First-principles data

| Crystal | Symmetry | Method | Formation energy per atom [eV atom⁻¹] |
|---|---|---|---|
| orthorhombic BaSrHgSb₂ | Cmc2₁, No. 36 | r2SCAN | -1.02 |
| chalcopyrite zinc tin nitride | I4̄2d, No. 122 | r2SCAN | -0.08 |